Calculated properties

formula & space group & case & method & average nearest-neighbor distance [angstrom] & film thickness measured between the outermost atomic centers [angstrom] & min. internuclear distance [angstrom] \\
\hline
Ti2Ag & I4/mmm & (001) surface, 11.8 Å film & LDA & 2.788 & 9.820 & 2.741 \\